{"formula": "rhombohedral Ti2ZrHf2N5", "sg": "R3m, rhombohedral", "case": "(0001) plane strained biaxially by -0.75%", "xc": "LDA", "(0001) out-of-plane strain [%]": 0.627}
{"formula": "SnPTe3", "sg": "C2/m", "xc": "rev-vdW-DF2", "V/N [Å3/atom]": 33}